A neutral Te interstitial in BaFeO<sub>6</sub>Te (P312, no. 149) (relative to the pure elements, supercell of 27 atoms) was studied in AM05 (remark: doubtful: it includes the strain energy of another functional's geometry), where its formation energy equals 4.23 eV. Within r2SCAN meta-GGA, a neutral vacant Br site in Bi<sub>2</sub>Br<sub>2</sub>MgMnS<sub>4</sub> (C2/m, no. 12) (relative to the pure elements, supercell of 30 atoms) (remark: not the ground state) is found to have a formation energy of 3.44 eV. Within SCAN+rVV10, a neutral vacant Se site (site 2 of 3) in Hg<sub>3</sub>Se<sub>2</sub>Te (Pmm2, no. 25) (relative to the pure elements, supercell of 24 atoms) (remark: doubtful: it includes the strain energy of another functional's geometry) is found to have a formation energy of 1.20 eV. Neutral interstitial B in AgAl<sub>5</sub> (P3m1, no. 156) (48-site supercell, μ_Al at the Al-rich limit) was studied in DFT-LDA (remark: doubtful: it includes the strain energy of another functional's geometry), where its formation energy equals 0.89 eV.